First-principles data

unmodified ruthenium (0001), ordered monolayer of the phosphonic acid C2H7O3P (R-PO(OH)2 → RPO3H* + ½ H2, R = ethyl) | r2SCAN+rVV10 on rev-vdW-DF2 geometries (remark: not checked against measurements; a small difference, which magnifies errors) | reaction energy per added molecule (on going from 3.17 to 3.97 per nm², negative if favourable): -2.6 eV | reaction energy per added molecule (on going from 3.97 to 4.54 per nm², negative if favourable): -3.1 eV
substrate-free ZrO₂ film with a thickness of 2 cation layers, cut parallel to the (111) plane of the polar Pca21 crystal, polar c axis, 1×2 supercell, 1 O²⁻ added to the positive surface and as many removed from the negative surface per 92 Å² cell, surfaces labeled by the as-cut polarization | one-shot HSE06 on r2SCAN+rVV10 orbitals and geometries (remark: not checked against measurements; the film left that phase as it relaxed, and what it became depends on the search) | excess energy per surface area (mean of both faces, relative to the crystal): 0.976 J/m² | energy relative to the bulk monoclinic (P21/c) phase: 759.0 meV per cation | energy change from the bare film (per pair of charges put on the faces, negative if favorable): -1.785 eV
β-silicon nitride (P6₃/m, no. 176), Rh substitutional on Si, net magnetization 1 μB (q = -2), 0 μB (q = -3), metastable geometry for q = -2 | DFT (r2SCAN) (remark: one charge is never the lowest (negative U); the spin is unsure; a lower electronic state was found; such energies were too low in their lab check) | vertical photoionization energy (electron release from charge -3): 2.85 eV | vertical emission energy if radiative (hole capture at charge -3): 2.14 eV
non-crystalline InGaZnO₄ formed by cooling at 3 kelvin per picosecond, Zn atom (neighbours O at 1.85, 1.91 and 2.00 Å; nearest metal Ga at 2.87 Å; 1.99 Å from the defect) at an O vacancy (charge +1; the missing O was bonded to 2 In, 1 Ga and 1 Zn; nearest metals Ga at 1.6 Å, Zn at 2.0 Å, In at 2.1 Å, In at 2.5 Å and Zn at 3.3 Å) | LAK on r2SCAN geometries (remark: not checked against measurements; a learned potential made the glass; the isotropic part lacks core polarization; this form is never the stable one in HSE06) | isotropic ⁶⁷Zn hyperfine coupling: 33.0 MHz | principal ⁶⁷Zn hyperfine value (smallest in size): 21.9 MHz | principal ⁶⁷Zn hyperfine value (middle in size): 28.2 MHz | principal ⁶⁷Zn hyperfine value (largest in size): 49.0 MHz
beta-Ga2O3 (C2/m), Mg on Ga's site next to a vacancy of O, charge 0, spin 1/2, on the O site with 3 Ga at a mean 1.91 Å and the Ga site with 6 O at a mean 2.00 Å, about C1 symmetry, nucleus: Mg with 5 O at 1.96 to 2.11 Å, part of the defect, 3.45 Å from the atom with the most spin | hybrid DFT (HSE06) (remark: this charge is never the stable one) | quadrupole coupling eQVzz/h of ²⁵Mg: 13.0 MHz | field-gradient asymmetry η: 0.41 | net spin on the atom (in its Voronoi cell): 0.059 electrons | net s spin on the atom (in its PAW sphere): 0.001 electrons | net p spin on the atom (in its PAW sphere): 0.002 electrons | net d spin on the atom (in its PAW sphere): 0.001 electrons
reaction TaCp(CO)4* → TaCp(CO)3* + CO* on Si-terminated TaSi2(10-12) | harmonic transition-state theory on rev-vdW-DF2 (remark: this method missed its lab check on barriers; no saddle, and the path may rise further) | log10 of the reaction probability per collision from the gas (300 °C): -0.2
dissociation step *Si₃H₈ → *SiH₃SiH₂ + *SiH₃ on the (100) facet of CoSi terminated by both Co and Si | harmonic transition-state theory on rev-vdW-DF2 (remark: this method missed its lab check on barriers; an adsorbate has partly split; it probably has a faster way to split) | log10 of the forward rate constant in s⁻¹ (200 °C): 8.6 | log10 of the forward rate constant in s⁻¹ (300 °C): 9.3 | log10 of the forward rate constant in s⁻¹ (400 °C): 9.8
amorphous InGaZnO_x (In/Ga/Zn molar ratio 2/2/1), O atom (bonded to 2 Ga and 1 Zn; 3.47 Å from the defect) at interstitial H (charge +1; as a hydroxyl; nearest metals Ga at 2.3 Å, Zn at 2.6 Å, Ga at 2.9 Å, In at 3.1 Å and Ga at 3.2 Å) | LAK on r2SCAN geometries (remark: such values missed their lab check; a learned potential made the glass; includes a lasting rearrangement of the glass; the sign means little, as η is near 1) | quadrupole coupling C_Q of ¹⁷O: 4.88 MHz
α-cristobalite SiO2(101) with 4.9 single silanols per nm², C atom (in C8H14HfNO; bonded to 3 H and O) of the adsorbed product of the step O-Hf(C5H5)(NMe2)2* + MeOH → O-Hf(C5H5)(NMe2)(OMe)* + HNMe2 (earlier: HfCp(NMe2)3 binds at O-H and loses NMe2 as HNMe2), coverage 0.61 per nm² | r2SCAN+rVV10 (remark: the product may have lower forms) | bond length C-H: 1.09 Å | bond length C-O: 1.41 Å | height above the adsorbate-free surface's top heavy atom: 1.8 Å
*SiH₄ → *SiH₃ + *H on Rh(111) predosed with silicon to 9.9 atoms nm⁻², in-plane cell area 1.01 nm² | harmonic transition-state theory on r2SCAN+rVV10//rev-vdW-DF2 (remark: the same calculation in rev-vdW-DF2 missed its lab check on clean surfaces' barriers; the slab's lower magnetic state isn't used) | log10 of the forward rate constant in s⁻¹ (200 °C): 9.8 | log10 of the forward rate constant in s⁻¹ (300 °C): 10.1 | log10 of the forward rate constant in s⁻¹ (400 °C): 10.3 | log10 of the backward rate constant in s⁻¹ (300 °C, per site at unit coverages): -0.3 | log10 of the reaction probability per collision from the gas (300 °C): -1.6
F adlayer on the Al-terminated Al₃Ti(110) surface, in-plane cell area 1.4 nm² | RPBE//rev-vdW-DF2 (remark: not checked against measurements; lies above a mixture of thinner and denser layers in rev-vdW-DF2) | mean formation energy per adsorbate (2.1 per nm², against F2(g)): -3.99 eV | mean formation energy per adsorbate (4.3 per nm², against F2(g)): -4.00 eV
free-standing (001) slab of monoclinic (P21/c) HfO₂ with 4 cation layers, double-sided H₂O adsorption, 2 per side per 26 Å² cell | one-shot HSE06 on r2SCAN+rVV10 orbitals and geometries (remark: not checked against measurements; sensitive to the arrangement of H; the k-mesh can miss a band edge) | electron affinity (from the bulk band edge, mean of both faces): 1.26 eV
interstitially incorporated Rh in amorphous Al₂O₃, net charge +1, mean of the cells | PBEsol on r2SCAN geometries (remark: not checked against measurements; a learned potential made the glass; a lower path may be missing) | barrier to migrate 10 Å from its lowest site: 2.69 eV
palladium–xenon neutral-atom pair in isolation, lowest electronic state found, classical scattering, repulsive part of the potential, vs. center-of-mass energy | scalar-relativistic MP2 (remark: not checked against measurements) | momentum-transfer cross section (at 100 eV): 5.36 Å²
intermediate complex in the ligand exchange CoCl₂ + Al(CH₃)₃ → Co(CH₃)Cl + Al(CH₃)₂Cl in the gas phase, quartet, with both the old and the new bonds | ωB97M-V//ωB97X-D3(BJ) (remark: not checked against measurements) | enthalpy at 298 K relative to the separated reactants: -123.4 kJ/mol
aqueous ligand substitution [Ru(H₂O)₆]³⁺ + C₂H₈N₂ → [Ru(C₂H₈N₂)(H₂O)₄]³⁺ + 2 H₂O, ligand, in any protonation state: ethylenediamine | ωB97M-V/SMD//B3LYP-D4 with no outer waters (remark: this method missed its lab check; the method's mean absolute error on like measurements is 8.1 log units) | log10 of the binding constant at 25 °C: 28.7 | standard Gibbs energy of reaction at 25 °C: -163.9 kJ/mol
Ge(OSiH₃)(SiH₃)₂-SiH₃ + H₂O₂ reaction in water (Ge–Si bond oxidation, cluster model of SiGe under native oxide), microsolvated by 3 additional H2O, c(etchant) = 1 mol/L, oxidation in multiple steps | ωB97M-V/C-PCM//B3LYP-D4 (remark: this method missed its lab check; no saddle was found, so a constrained structure stands in for it) | Gibbs energy of the second transition state relative to the separated reactants (Ge-Si breaks, 25 °C): 83.7 kJ/mol
Si–O bond scission in Si(OH)₃-OSi(OH)₃, a molecular model of SiO₂, via acidic hydrolysis with H₃O⁺ in water, no further explicit waters, etchant at 1 mol/L, associative path | LC-ωPBE-D3(BJ)/SMD//B3LYP-D4 (remark: this method missed its lab check; with so few waters the separated reactants lie too high, so the etchant seems too reactive) | Gibbs energy barrier at 25 °C (largest rise from the reactants or any minimum reached first): 93.1 kJ/mol | log10 of the Eyring rate per bond in s⁻¹ (25 °C, 1 mol/L of etchant): -3.5
gaseous CHI2, name: diiodomethyl radical | ωB97X-D3(BJ) | zero-point energy: 0.369 eV
orthorhombic GaPtCa (Pnma, no. 62), at the r2SCAN equilibrium geometry, lattice constants ordered b < a < c | r2SCAN + spin-orbit coupling | mean Fermi velocity: 4.82 ×10⁵ m/s
amorphous InGaZnO_x (In/Ga/Zn molar ratio 1/1/2), Ga atom (bonded to 4 O at 1.82 to 1.86 Å), quenched, defect-free, sample ID 5 | r2SCAN with semicore states (remark: such values missed their lab check; a learned potential made the glass) | quadrupole coupling C_Q of ⁷¹Ga: 11.5 MHz
surface reaction NH(ads) → H(ads) + N(ads) on Al/Sc-terminated Al₃Sc(111) | rev-vdW-DF2 (remark: this method missed its lab check) | activation barrier from the adsorbed reactant: 1.71 eV
NH₃(ads) → NH₂(ads) + H(ads) on CoSi₂(110) with mixed Co/Si termination | rev-vdW-DF2 (remark: this method missed its lab check) | activation barrier from the adsorbed reactant: 1.01 eV | energy of the transition state relative to the gas-phase reactant: -0.02 eV
(2×1)-reconstructed Si(100) carrying one H on every dimer atom and 1.7 adsorbed HF/nm², surface area of 1.18 nm² per cell | r2SCAN+rVV10 (remark: a rebuilt layer, which a real surface needn't reach) | mean Bader charge (added F bonded to 1 Si): -0.88 e | mean F-Si bond length (added F bonded to 1 Si): 1.601 Å